DFT results

Task: estimate the DFT-r2SCAN result for TaV3Mo8 (Cmmm).
Answer: density of electronic states at εF 0.57 per eV per atom

Task: estimate the DFT-r2SCAN result for Sr2ScTeO6 (R-3).
Answer: density of electronic states at εF 0.30 per eV per atom